According to SevenNet-l3i5 (machine-learned potential), V6Ga2C (I4/mmm) (remark: doubtful: it relaxed to a cell whose proportions differ from the given one's by over 8%) has an E_f of -0.29 eV per atom.

According to PET-OMat-S (machine-learned potential), SrCa3Au8Al4 (Imm2) has an E_f of -0.66 eV per atom.